The point defect Vac_Cu in AgCu₂SbS₄ (I4̄2m, #121) (at the chemical potential limit most favorable to the defect) was studied in r²SCAN with HSE06 band edges, where its E_form (EF at midgap) equals 0.33 eV.

SrYAgSe₃(010) surface (Cmcm, #63) (outermost layer Sr, subsurface 2 Se, from the bulk band edges) was studied in HSE, where its conduction band minimum below the vacuum level equals 1.47 eV.